First-principles data

We ran RPBE ΔSCF on r²SCAN+rVV10 geometries on an N atom (bonded to 2 C and Ta, and to Ni of the surface) of intact adsorbed Ta(NMe2)5 on bare NiSi(010), in the setting Pnma, whose b is the shortest axis (coverage 0.44 per nm²) (remark: its lab check passed, but had no case like this; the thin slab distorts; the surface is metastable, as it has a lower form; at best metastable, as a reacted form is lower) and found that its N 1s binding energy (referenced to the Fermi level, calibrated to one measured line) is 398.56 eV.

We ran PBEsol ΔSCF on r²SCAN geometries on an N atom (bonded to 6 Ti at 2.09 to 2.14 Å; 3.1 Å from the defect's centre; 4.3 Å into the electrode from the electrode's outer plane) at an N vacancy (4.3 Å into the electrode from the electrode's outer plane) in a stack of m-ZrO₂(010) with TiN(001) top and bottom electrodes and 5.5 additional O atoms per nm² (remark: atoms' shifts narrowly missed their lab check; one small model of the interface) and found that its N 1s BE (vs. EF, calibrated to one measured line) is 397.54 eV, its shift in the nitrogen 1s binding energy from its average in the interior of the electrode in the structure without the defect is 0.14 eV, its N 1s binding energy shift due to initial-state effects, relative to the line averaged over the electrode interior before the defect is introduced is 0.11 eV and its N 1s CLS, final-state part (ref. electrode interior mean, no defect) is 0.03 eV.